Computed values

r2SCAN run on amorphous In-Ga mixed oxide with a molar In-to-Ga ratio of 1:2, In atom (bonded to 5 O at 2.05 to 2.45 Å), defect-free, quenched sample 8 (remark: such values missed their lab check, which had only other elements; a learned potential made the glass) finished: ¹¹⁵In C_Q = -339 MHz, electric field gradient asymmetry parameter = 0.28